Crystal	Symmetry	Case	Functional	Remark	Result
free-standing wurtzite (P6_3mc) ZnO(0001) slab with 3 cation layers	-	2×2 cell, with 1 × (O²⁻ added on the positive face and O²⁻ taken off on the negative face) per 36 Å² cell	r²SCAN+rVV10	not checked against measurements; the k-mesh can miss a band edge	EA (bulk band edge, positive polar face) 5.49 eV; electron affinity (EA) based on the bulk conduction band edge, on the face with negative polarisation charge 5.65 eV
amorphous In-Zn oxide (In:Zn = 1:2)	-	O atom (bonded to 2 In and 1 Zn; 3.71 Å from the defect) at an O vacancy holding one H (charge +1; as H on metal; the missing O was bonded to 3 In and 1 Zn; nearest metals Zn at 2.1 Å, In at 2.1 Å, In at 2.6 Å, In at 3.1 Å and In at 3.2 Å)	DFT-r2SCAN	not checked against measurements; a learned potential made the glass; without the cell's charged background, about 0.2 eV higher per unit of positive charge; with the core hole its sign may differ	initial-state ΔBE(O 1s) vs. the O mean in the defect-free film -0.35 eV; initial-state O 1s core-level shift (CLS) from the same atom's binding energy in the pristine structure -0.01 eV
O interstitial at the asymmetric Σ75 (3 -4 0)/(2 -11 10) grain boundary in fcc Rh (misorientation 52.2°)	-	site ranked 148 of 164 by stability with a machine-learned interatomic potential (1 = most stable), 0.92 solute atoms/nm²	LAK + Landauer transport	the same calculation in r2SCAN missed its lab check on pure metals' clean boundaries	excess specific resistance relative to the clean boundary 0.041 fΩ m²; specific resistance 0.443 fΩ m²; average reflection probability R for electrons incident from the (3 -4 0) grain 51.2 %; average reflection probability R for electrons incident from the (2 -11 10) grain 50.7 %; ballistic Landauer conductance per unit area 1.149 ×10¹⁵ S/m²
δ-ZnCl<sub>2</sub> (100) slab	-	reaction Zn* + 2 Cl* + THF(g) → Zn vacancy + ZnCl2(THF)(g) at a top Zn atom (originally bonded to 4 Cl), 1.82 nm^2 surface supercell	ωB97M-V//r²SCAN+rVV10	not checked against measurements	overall reaction energy per removed atom 1.69 eV
zinc-blende InP	F-43m	Be on In's site	DFT-HSE06	not checked against measurements	most positive stable charge 0.00 e; lowest thermodynamically stable charge state -1 e
P42/nmc-phase Hf<sub>0.5</sub>Zr<sub>0.5</sub>O<sub>2</sub> whose cation sites are 6.25% Sm and whose O sites are 1.56% vacant, the vacancies compensating the dopant	-	fully relaxed Hf<sub>15</sub>Zr<sub>15</sub>Sm<sub>2</sub>O<sub>63</sub> supercell, one special quasi-random structure	r²SCAN+rVV10	not checked against measurements; the tetragonal cell is distorted, and is tetragonal only on average	Hill-averaged bulk modulus 193 GPa; polycrystalline shear modulus in the Hill approximation 67 GPa
surface reaction between MoO<sub>2</sub>Br<sub>2</sub>* and AlH<sub>3</sub>* giving AlH<sub>3</sub>Br* and MoO<sub>2</sub>Br* on molybdenum (110)	-	-	r²SCAN+rVV10//rev-vdW-DF2	this method puts whole depositions too far uphill; a bond is so stretched that an adsorbate may be little more than its pieces	ΔE of reaction with adsorbates at infinite separation 0.03 eV
Al-Sc compound Al<sub>3</sub>Sc	Pm-3m	substitutional Cr on the Al site, rich conditions defined by equilibrium with the elemental solids or by vacancy formation energies falling to zero, other intermetallic or compound phases disregarded	DFT-r2SCAN	not checked against measurements	dissolution energy of Cr from bulk Cr (Al-rich) 0.70 eV; dissolution energy of Cr from bulk Cr (Sc-rich) 0.04 eV
gas-phase dissociative electron attachment e⁻ + Si(CH2tBu)Cl3 → Si(CH2tBu)Cl2 + Cl⁻	-	-	B2GP-PLYP-D3(BJ)//ωB97X-D3(BJ)	not checked against measurements	reaction threshold energy from thermochemistry at 0 K 1.16 eV
single H trapped at an O vacancy in amorphous In–Zn–O with an In:Zn cation ratio of 5:1	-	0 charge state, H–Zn and H–In bond lengths 1.79 and 2.03 Å, shortest H···O distance 2.67 Å	DFT-r2SCAN	a learned potential made the glass	net atomic charge of H from Bader analysis -0.47 e
(110)-oriented germanium with hydrogen surface termination outside the reaction site	-	band of the rock of SiH2 bonded to Ge and Si (mixed with the rock of SiH3 bonded to Si; one mode per cell) at the reacting site after the step Si2H6(g) → Si2H5* + H* (at two bonded surface atoms (bare Ge and bare Ge)), supercell cross-section 1.4 nm²	r²SCAN+rVV10	not checked against measurements; this method's intensities are noisy on Si and Ge, and weak ones by twofold or more; the product may have lower forms; less sure, as it couples to atoms that were held	IR intensity per cell with the field normal to the surface 1.1 km/mol
vitreous HfSiO<sub>4</sub>	-	one H2O molecule, lowest-energy site in one cell, centered 2.01 Å from the nearest atom of the pristine glass, shortest contact H–O 1.41 Å	PBE0-D3(BJ) on r²SCAN+rVV10 geometries	not checked against measurements; a learned potential made the glass; bonds of the glass change; for the intact gas, which may also react with the glass	energy of solution from the gas phase (negative if energetically favourable) -1.31 eV